Calculated properties

With PET-OMAD-S (machine-learned potential), we obtain for monoclinic Sc5YN6 in P2/m, #10 a heat of formation of -2.0 eV per atom.
With PBEsol, we obtain for monoclinic LiHgI3 in C2/m, #12 an average volume per atom of 34 Å³/atom.
With PBEsol, we obtain for tetragonal SrHgF4 in P4/mmm, #123 (remark: without LO-TO splitting) a highest phonon wavenumber at q = 0 (without LO–TO splitting) of 359 cm⁻¹.
Calculations on orthorhombic Zn2Cd3S2Te3 in Imm2, #44 with PBEsol+D3 yield an average volume per atom of 27 Å³/atom.
With r2SCAN0, we obtain for monoclinic HgSc2Se2Te2 in C2, #5 (+3% (001) biaxial strain) a computed Eg of 2.7 eV.
With PBEsol, we obtain for rhombohedral GaAl2B2N5 in R3m, #160 a frequency of the lowest Γ-point optical mode (negative values denote imaginary frequencies) of 112.9 cm⁻¹, an average high-frequency dielectric constant of 5.054, a n_avg (long-wavelength limit, mean over directions) of 2.248 and an optical birefringence (extraordinary minus ordinary) of -0.014.
With RS-DDH+SOC, we obtain for rhombohedral Y2Sc3In2N7 in R3m, #160 a computed Eg of 1.5 eV.
With vdW-DF3-opt2, we obtain for delta-hafnium nitride (remark: without LO-TO splitting) a highest phonon wavenumber at q = 0 (without LO–TO splitting) of 495 cm⁻¹.
Calculations on trigonal RbLiHgF6 in P312, #149 with PBEsol yield an average volume per atom of 17 Å³/atom.
With HSE06, we obtain for trigonal InAl3N4 in P3m1, #156 (uniaxial [0001] strain of +2%) a computed direct band gap of 2.366 eV.
Calculations on rhombohedral RbB2NbO6 in R-3, #148 with PBEsol yield a low-frequency dielectric constant of 12.
Calculations on Zr2CrN in P-3m1 with r2SCAN yield a magnetization M of 0.0 Bohr magnetons per atom.
With PBEsol, we obtain for RuB in Immm a mean density of states in a window of roughly ±0.2 eV centred on EF of 0.294 states/eV per atom, an average band velocity magnitude at EF of 6.438 10⁵ m/s, a Voigt–Reuss–Hill shear modulus of 158.2 GPa, a VRH Young's modulus of 406.3 GPa, a total-energy difference E − E_P-6m2 of 22.79 meV atom⁻¹ and a νH of 0.284.
Calculations on monoclinic K2ThCl4IBr in Cm, #8 with r2SCAN (remark: doubtful: two programs disagree under PBEsol) yield a hole effective mass (harmonic mean over directions) of 7.935 m_0.
With WC, we obtain for monoclinic CaInAlCl4F2 in C2, #5 a heat of formation of -2.2 eV per atom.
Calculations on chalcopyrite zinc tin nitride (-0.5% (001) biaxial strain) with M06-SX yield a computed Eg of 1.6 eV.
Calculations on In3AlAs3P in R3m with r2SCAN yield a heat of formation of -0.4 eV per atom.
Calculations on Nb3B4 in Immm with LDA yield a mean density of states in a window of roughly ±0.2 eV centred on EF of 0.304 states/eV per atom.
With HSE06, we obtain for monoclinic KNaAg2C4N4 in P2/m, #10 (pressure: 6 GPa) a computed Eg of 3.7 eV.
Calculations on rhombohedral Lu2OSeF2 in R-3m, #166 with r2SCAN+rVV10 yield a heat of formation of -3.7 eV per atom.
Calculations on tetragonal Ba2PtAgN in P4/mmm, #123 with SOGGA (remark: without LO-TO splitting) yield a highest phonon wavenumber at q = 0 (without LO–TO splitting) of 843 cm⁻¹.
Calculations on tetragonal Zn4SSe2Te in I-4, #82 with GAM (remark: doubtful: it includes the strain energy of another functional's geometry) yield a heat of formation of -0.5 eV per atom.
Calculations on trigonal Sn3Ge4C in P3m1, #156 with PBEsol+D3(BJ) yield a mean density of states in a window of roughly ±0.2 eV centred on EF of 0.116 states/eV per atom.
Calculations on triclinic Hg2I4BrCl in P1, #1 with rVV10 yield a Voigt–Reuss–Hill shear modulus of 4.06 GPa, a VRH Young's modulus of 11.02 GPa, an ω_max(Γ) of the simulation cell of 270.2 cm⁻¹, an energy of mixing ΔE_mix (reference states: HgI2Cl and HgI2Br, both in space group P1) of 1.709 meV atom⁻¹ and a νH of 0.355.
Calculations on hexagonal ZrPtAl in P6_3/mmc, #194 with EAM (force field) yield an average volume per atom of 19 Å³/atom.
Calculations on tetragonal Nb5Ru in P4/mmm, #123 with PBEsol yield a resistivity ρ at 300 K of 11 μΩ-cm.
Calculations on hexagonal BaRh3Ge2 in P6/mmm, #191 with HSE06 (remark: doubtful: it includes the strain energy of another functional's geometry) yield a heat of formation of -0.9 eV per atom.
Calculations on orthorhombic MgHg2Zn2Te5 in Imm2, #44 with LDA yield an electron effective mass m* of 0.05 m_0.
With SCAN+rVV10, we obtain for monoclinic MgZn4O5 in C2/m, #12 (remark: doubtful: it includes the strain energy of another functional's geometry) a heat of formation of -1.9 eV per atom.
Calculations on cubic Pd3In in Pm-3m, #221 (uniaxial [110] strain of +0.8%) with mBEEF yield an average volume per atom of 16 Å³/atom.
With PET-OMAD-S+D3(BJ) (machine-learned potential), we obtain for orthorhombic K4Cu4SeS3 in Imm2, #44 (+1.2% (010) biaxial strain) (remark: without LO-TO splitting) a highest phonon wavenumber at q = 0 (without LO–TO splitting) of 320 cm⁻¹.
With LDA, we obtain for monoclinic In2AlGaSSe3 in Cm, #8 an electron effective mass m* of 0.12 m_0.